- SrHf15O31 (11-2) surface [P1]: r²SCAN E_surf 1.4 J/m2
- LiCuAl (110) surface [Imma]: r²SCAN E_surf 1.1 J/m2
- LaTi3NbN5 (106) surface [Pmmn]: PBEsol E_surf 1.3 J/m2
- Sc7ZrV7O28(CO4) [Fmm2], (010) surface: r²SCAN E_surf 0.6 J/m2
- K2Mg7Sn2As8 (001) surface [P-4m2]: r2SCAN+rVV10 E_surf 0.2 J/m2
- Pd5S2 (20-1) surface [C2/c]: RPBE (remark: perhaps lowered by a distortion) E_surf 0.4 J/m2
- KGaTe2 (110) surface [I4/mcm]: r2SCAN+rVV10 (remark: may be polar) E_surf 0.8 J/m2
- Bi2In3O5F5 (10-2) surface [P-1]: r²SCAN E_surf 0.7 J/m2
- Hf3Ti3Os8Sn2 (321) surface [Pm-3m]: r2SCAN+rVV10 E_surf 3.1 J/m2
- TcGa31Sn8Sb16Te7I (111) surface [Cm]: r2SCAN+rVV10 E_surf 0.6 J/m2
- LiAgBeSiS4 (211) surface [I-4]: r²SCAN E_surf 0.6 J/m2
- Nb4PtZn2 (111) surface [Cmmm]: r²SCAN E_surf 2.3 J/m2
- LiPd2ScTe2 (001) surface [I-42d]: r2SCAN+rVV10 E_surf 0.9 J/m2
- caesium oxalate (011) surface [Pbam]: r2SCAN+rVV10 E_surf 0.3 J/m2
- SrLaAlGeO6 [P4mm], (201) surface: PBEsol E_surf 1.4 J/m2
- ScRu2Sb (110) surface [Fm-3m]: r2SCAN+rVV10 E_surf 2.1 J/m2